First-principles data

PBEsol+DMFT run on PtPdNi4 in F-43m, neutral Pd vacancy, 24-atom cell finished: largest paramagnetic-state d-shell local moment at long times = 0.646 Bohr magnetons, largest instantaneous d-electron local moment = 1.049 Bohr magnetons
PBEsol+DMFT run on S₈V₅ in No. 12, point defect Nb_V (site 3 of 3), 1-in-10 replacement finished: largest paramagnetic-state d-shell local moment at long times = 1.984 Bohr magnetons, largest instantaneous d-electron local moment = 2.416 Bohr magnetons
PBEsol+DMFT run on GeN₂SiV₄ in No. 187 finished: largest paramagnetic-state d-shell local moment at long times = 0.290 Bohr magnetons, largest instantaneous d-electron local moment = 1.844 Bohr magnetons
PBEsol+DMFT run on Lu₂MnSe₄ in No. 141, point defect Hf_Lu, 1-in-8 replacement finished: largest paramagnetic-state d-shell local moment at long times = 4.781 Bohr magnetons, largest instantaneous d-electron local moment = 4.805 Bohr magnetons
PBEsol+DMFT run on Fe₄HfTa in No. 164, point defect Vac_Fe× (site 2 of 3), 36-site supercell finished: largest paramagnetic-state d-shell local moment at long times = 1.084 Bohr magnetons, largest instantaneous d-electron local moment = 2.086 Bohr magnetons
PBEsol+DMFT run on FeNiSe₄ in No. 12 finished: largest paramagnetic-state d-shell local moment at long times = 1.186 Bohr magnetons, largest instantaneous d-electron local moment = 1.972 Bohr magnetons, mass enhancement factor = 2.079
PBEsol+DMFT run on CoAlSi in F-43m finished: largest paramagnetic-state d-shell local moment at long times = 0.096 Bohr magnetons, largest instantaneous d-electron local moment = 1.289 Bohr magnetons
PBEsol+DMFT run on Co₂NiPt₃ in No. 147, point defect Vac_Ni×, 36-site supercell finished: largest paramagnetic-state d-shell local moment at long times = 1.585 Bohr magnetons, largest instantaneous d-electron local moment = 1.901 Bohr magnetons
PBEsol+DMFT run on LaNaNiO₆W in No. 11, point defect Pb_Na, 1-in-4 replacement finished: largest paramagnetic-state d-shell local moment at long times = 1.861 Bohr magnetons, largest instantaneous d-electron local moment = 1.908 Bohr magnetons
PBEsol+DMFT run on (100) ErGe₂Mn₂ surface in No. 139, film 3.9 angstroms in thickness finished: largest paramagnetic-state d-shell local moment at long times = 3.086 Bohr magnetons, largest instantaneous d-electron local moment = 3.337 Bohr magnetons
PBEsol+DMFT run on VSe2 in P-6m2, As substituting for Se (site 1 of 4), 1 in 24 finished: largest paramagnetic-state d-shell local moment at long times = 0.703 Bohr magnetons, largest instantaneous d-electron local moment = 1.942 Bohr magnetons
PBEsol+DMFT run on Cu₃Ge₅K₂O₁₄ in No. 2, point defect Pb_Ge (site 3 of 3), 1-in-5 replacement finished: largest paramagnetic-state d-shell local moment at long times = 0.900 Bohr magnetons, largest instantaneous d-electron local moment = 0.959 Bohr magnetons
PBEsol+DMFT run on (010) F₄NiSr surface in No. 36, film 21.5 angstroms in thickness (remark: not the ground state) finished: largest paramagnetic-state d-shell local moment at long times = 1.931 Bohr magnetons, largest instantaneous d-electron local moment = 1.949 Bohr magnetons
PBEsol+DMFT run on edgarite (Nb3FeS6) in P6322, neutral H interstitial, 40-atom cell finished: largest paramagnetic-state d-shell local moment at long times = 2.729 Bohr magnetons, largest instantaneous d-electron local moment = 2.905 Bohr magnetons
PBEsol+DMFT run on Br₃NbSe in No. 13, point defect Vac_Nb×, 40-site supercell finished: largest paramagnetic-state d-shell local moment at long times = 0.400 Bohr magnetons, largest instantaneous d-electron local moment = 1.637 Bohr magnetons
PBEsol+DMFT run on rhombohedral LaNiO₃, point defect Rh_Ni, 12.5% Rh doping finished: largest paramagnetic-state d-shell local moment at long times = 1.572 Bohr magnetons, largest instantaneous d-electron local moment = 1.724 Bohr magnetons
PBEsol+DMFT run on Sb₃Ti₅ in No. 193, point defect W_Ti (8-fold site), 1-in-20 replacement finished: largest paramagnetic-state d-shell local moment at long times = 0.384 Bohr magnetons, largest instantaneous d-electron local moment = 1.718 Bohr magnetons
PBEsol+DMFT run on CoPd₈ in No. 139 finished: largest paramagnetic-state d-shell local moment at long times = 1.946 Bohr magnetons, largest instantaneous d-electron local moment = 2.030 Bohr magnetons
PBEsol+DMFT run on (110) CoPt₄Zn surface in No. 123, film 5.8 angstroms in thickness finished: largest paramagnetic-state d-shell local moment at long times = 1.866 Bohr magnetons, largest instantaneous d-electron local moment = 2.057 Bohr magnetons
PBEsol+DMFT run on Fe7PdB4 in Imma, middle pair finished: largest paramagnetic-state d-shell local moment at long times = 1.497 Bohr magnetons, largest instantaneous d-electron local moment = 2.203 Bohr magnetons
PBEsol+DMFT run on Ge₄La₄N₄PdPt₃ in No. 121 finished: largest paramagnetic-state d-shell local moment at long times = 0.023 Bohr magnetons, largest instantaneous d-electron local moment = 0.752 Bohr magnetons, mass enhancement factor = 1.004
PBEsol+DMFT run on Ba₃Fe₂O₉Y in No. 164, point defect Baᵢ×, 30-site supercell finished: largest paramagnetic-state d-shell local moment at long times = 4.523 Bohr magnetons, largest instantaneous d-electron local moment = 4.571 Bohr magnetons
PBEsol+DMFT run on Mo2CrMn3 in R-3m finished: largest paramagnetic-state d-shell local moment at long times = 0.483 Bohr magnetons, largest instantaneous d-electron local moment = 2.053 Bohr magnetons
PBEsol+DMFT run on STeTi in No. 166 finished: largest paramagnetic-state d-shell local moment at long times = 0.097 Bohr magnetons, largest instantaneous d-electron local moment = 1.508 Bohr magnetons, mass enhancement factor = 1.151